First-principles data

r²SCAN shifted to the HSE06 gap gives orthorhombic Ag2GeS3 (No. 36) a n(0) of 2.59, a high-frequency dielectric constant of 6.71, a real part of the complex refractive index at 589 nm of 2.95, a zero-frequency electronic birefringence Δn(0) of 0.074, an optical anisotropy Δn (589 nm) of 0.166 and an E_onset (direct absorption, α = 1/μm) of 1.82 eV.
r²SCAN gives tetragonal La2Ru3IrGe4 (No. 115) a stiffness coefficient c11 of 238 GPa, a stiffness coefficient c12 of 103 GPa, a stiffness coefficient c13 of 78.2 GPa, a stiffness coefficient c33 of 177 GPa, a stiffness coefficient c44 of 70.3 GPa and a stiffness coefficient c66 of 96.8 GPa.